Ba₃Sr₃P₃ICl₂ (#8)
functional: DFT-HSE06
shortest bond length from Cl to its first coordination sphere: 3.339 Å
d_max from Cl to its first coordination shell: 3.526 Å